Computed values

With HSE, we obtain for the (Lu$_{\mathrm{Hf}}$ + Sn$_{\mathrm{Hf}}$) complex in monoclinic hafnium oxide [P2$_{1}$/c, monoclinic] (most stable geometry for each charge state) (remark: the supercell may bias an open shell's anisotropy; not checked against measurements) a defect level E(+1/0) − E$_{v}$, hydrostatic strain with ΔV/V₀ = -1.5% of 0.288 eV, a defect level E(+1/0) − E$_{v}$, hydrostatic strain with ΔV/V₀ = +1.5% of 0.329 eV, a thermodynamic transition level ε(+1/0) relative to the valence band maximum under -2% biaxial strain in the (001) plane of 0.356 eV, a thermodynamic transition level ε(+1/0) relative to the valence band maximum under +2% biaxial strain in the (001) plane of 0.338 eV, a defect level E(+1/0) − E$_{v}$, uniaxially stressed along [100] to -1% strain of 0.306 eV and a defect level E(+1/0) − E$_{v}$, uniaxially stressed along [100] to +1% strain of 0.313 eV. Calculations on the reaction Pt(CH2CHCH2)2* → Pt(CH2CHCH2)(CH2CHCH)* + H* on Si-terminated PtSi(011) (axes b < a < c) precovered with 3.8 CH2CHCH2 per nm² (lateral cell area: 1.58 nm²) with harmonic transition-state theory on optB88-vdW//rev-vdW-DF2 (remark: the same calculation in rev-vdW-DF2 missed its lab check on clean surfaces' barriers; the layer rearranges into a higher form than its reference, and a lower one may exist; may be too fast, as any rise to the separated fragments isn't counted) yield a log₁₀ of the forward rate constant k$_{f}$ (s⁻¹) at 200 °C of -3.8, a log₁₀ of the forward rate constant k$_{f}$ (s⁻¹) at 300 °C of -0.8 and a log₁₀ of the forward rate constant k$_{f}$ (s⁻¹) at 400 °C of 1.3. Calculations on a Ga atom (with a share of the trapped electrons; neighbours O at 1.88, 1.88 and 1.90 Å; nearest metal Zn at 2.49 Å; 1.61 Å from the defect) at an O vacancy with one H 3.6 Å away (charge -1; as H on metal; the missing O was bonded to 1 Ga and 3 Zn; the metals nearest to the vacant site are Zn at 1.2 Å, Ga at 1.6 Å, Zn at 2.4 Å, Ga at 3.0 Å and Ga at 3.5 Å) in amorphous oxide with a metal composition of In:Ga:Zn = 1:3:2 with LAK ΔSCF on r2SCAN geometries (remark: not checked against measurements; a learned potential made the glass; metals trap two of the electrons, and in HSE06 such forms are almost never as stable as charge +1; without the cell's charged background, about 0.2 eV higher per unit of positive charge) yield a XPS chemical shift ΔE$_{b}$ of the Ga 2p level relative to its mean in the defect-free film of -0.71 eV. With ωB97M-V/SMD//B3LYP-D4, we obtain for the aqueous cleavage of the Si-O bond of Si(OH)2-O in the ring Si(OH)2O(SiH2O)2 (a cluster model of strained SiO2) by H3PO4 (3 further explicit waters, etchant at 1 mol/L, associative path) (remark: this method missed its lab check) a first-intermediate (adduct) electronic energy relative to the free reactants of -19.4 kJ/mol. Calculations on [Ru(C$_{2}$H$_{3}$O$_{2}$)(OH)$_{3}$(H$_{2}$O)$_{2}$] (solvent: water) (octahedral, triplet, ligand bound by 1 carboxyl O; ligand, in any protonation state: acetate) with B3LYP-D4/C-PCM with no outer waters yield an O–H bond length for the most positively charged H of 0.973 Å, a vibrational zero-point energy of 371.9 kJ/mol and a coordination number of Ru of 6. With r2SCAN+rVV10, we obtain for HfO$_{2}$ (polar orthorhombic, No. 29) doped with Ca and Nb on 6.25% and 12.5% of the cation sites respectively (mechanically free, single SQS configuration Hf$_{26}$Nb$_{4}$Ca$_{2}$O$_{64}$, uniform polarization flip, spacer layers turn polar and polar layers turn into spacers) a mean anion displacement relative to the cations of 0.558 Å and a path-averaged effective charge of an anion of -1.98 e. With RPBE at r2SCAN's lattice, we obtain for the (B$_{\mathrm{Ga}}$ + Be$_{\mathrm{i}}$) complex in gallium nitride (charge 0, C1 but nearly Cs symmetry, local vibrational mode: the 3rd highest of 13) a mode frequency (harmonic) of 936 cm^-1. With r²SCAN, we obtain for an In atom (bonded to 7 O at 2.10 to 2.53 Å) in amorphous indium-zinc oxide (5:1 In:Zn) (sample 6, generated by quenching, no defect introduced) (remark: such values missed their lab check, which had only other elements; a learned potential made the glass) a ¹¹⁵In C_Q of -272 MHz and a η$_{Q}$ of 0.30. Calculations on the (Al$_{\mathrm{Si}}$ + As$_{\mathrm{Si}}$) complex in alpha-quartz silica [P3$_{2}$21, trigonal] (total magnetic moment 1 μB for q = -1 and 0 μB for q = -2) with HSE (remark: one charge is never the lowest (negative U); the pair isn't bound at some charges; such values missed their lab check) yield an emission bandwidth at 0 K for hole capture by a center of charge -2 of 0.66 eV. With LAK on r2SCAN geometries, we obtain for an O atom (bonded to 3 In; 3.21 Å from the defect) at an O vacancy (charge 0; the missing O was bonded to 2 In and 2 Zn; nearest metals In at 1.6 Å, Zn at 1.8 Å, In at 2.3 Å, Zn at 2.5 Å and Zn at 3.4 Å) in amorphous oxide with a metal composition of In:Ga:Zn = 2:1:3 (remark: such values missed their lab check; a learned potential made the glass) a C_Q(¹⁷O) of 4.19 MHz. Calculations on an O atom (bonded to 4 In; 3.42 Å from the defect) at interstitial H (charge +1; as a hydroxyl; nearest metals In at 2.4 Å, In at 2.7 Å, In at 2.8 Å, In at 2.9 Å and In at 3.7 Å) in a-In$_{2}$O$_{3}$ with r²SCAN (remark: such values missed their lab check; a learned potential made the glass; the sign means little, as η is near 1) yield a C_Q(¹⁷O) of 3.12 MHz and a η$_{Q}$ of 0.91. With optB88-vdW//rev-vdW-DF2, we obtain for the dissociation step H$_{2}$(a) → 2 H(a) over Ir(111) with a Cp ligand density of 1.2 nm⁻² (lateral cell area: 1.61 nm²) (remark: the same calculation in rev-vdW-DF2 missed its lab check on clean surfaces' barriers; the saddle is mainly another motion than the bond's breaking) a transition-state energy relative to the adsorbed reactant of 0.19 eV, a reverse activation barrier from the separately adsorbed products of 0.98 eV and an apparent activation barrier, referenced to the gas-phase reactant of 0.08 eV.